Computed values

[r2SCAN meta-GGA] CsNiSn2O6 in C2/m (remark: the magnetic order is undecided): largest atomic moment = 1.63 μB, magnetisation = 0.07 T, lead of parallel spins over the best other order = 0.0 meV per magnetic atom
[GGA-PBE] LaNaSe2 in Fd-3m, cubic: density = 4.56 g/cm³, energy above competing phases = -74 meV/atom, cohesive energy = 4.39 eV/atom
[r2SCAN meta-GGA] Hf2RhAuSn2 in P-4m2: magnetic moment = 0.00 μB/atom
[optB86b-vdW] PbBaSb2 in P4/mmm, tetragonal: formation energy = -0.51 eV/atom